1. amorphous Ge49Sb20S31: r2SCAN+rVV10 (remark: a learned potential made the glass) mass density ρm 4.630 g/cm^3, elastic modulus 46.8 GPa, average coordination number 3.23, average bond length 2.499 Å, formation energy per atom (E_form) -0.0246 eV/atom
2. a-Si₀.₃₅Mg₀.₃₄Al₀.₂₅Ti₀.₀₆O₀.₉₇N₀.₃₈: a learned potential ρ_mass 2.869 g/cm^3, atomic number density 83.59 atoms/nm³, mean cation co-ordination number 4.369